Calculated properties

| Crystal | System | Functional | Remark | In 3d core-level shift (CLS) from the mean In binding energy in the pristine film [eV] |
|---|---|---|---|---|
| a-InGaZnO4 | In atom (with a share of the trapped electrons; neighbours O at 2.13, 2.16 and 2.18 Å; nearest metal In at 2.80 Å; 3.43 Å from the defect) at interstitial H (charge -1; as a hydroxyl; nearest metals Zn at 2.2 Å, Ga at 2.4 Å, Ga at 2.6 Å, In at 2.7 Å and Ga at 3.1 Å) | r²SCAN ΔSCF | not checked against measurements; a learned potential made the glass; the structure isn't a minimum in HSE06; metals trap two of the electrons, and in HSE06 such forms are almost never as stable as charge +1; includes a lasting rearrangement of the glass; without the cell's charged background, about 0.2 eV higher per unit of positive charge | 0.05 |
| amorphous In2O3 | In atom (with a share of the trapped electrons; neighbours O at 2.12, 2.16, 2.21, 2.35 and 2.63 Å; nearest metal In at 3.11 Å; 2.0 Å from the defect) at an O vacancy (charge 0; the missing O was bonded to 4 In; nearest metals In at 2.0 Å, In at 2.0 Å, In at 2.4 Å, In at 2.7 Å and In at 4.0 Å) | HSE06 ΔSCF on r²SCAN geometries | not checked against measurements; a learned potential made the glass; it may ionize in a larger cell | -0.46 |
| amorphous In-Ga-Zn oxide (In:Ga:Zn = 4:2:3) | In atom (neighbours O at 2.05, 2.13, 2.14 and 2.34 Å; H at 1.77 Å; nearest metal Ga at 3.16 Å; 1.77 Å from the defect) at an O vacancy holding two H (charge 0; as two H on metals; the missing O was bonded to 3 In; nearest metals In at 2.0 Å, In at 2.2 Å, In at 2.3 Å, Ga at 3.0 Å and Zn at 3.1 Å) | LAK ΔSCF on r²SCAN geometries | not checked against measurements; a learned potential made the glass | 0.08 |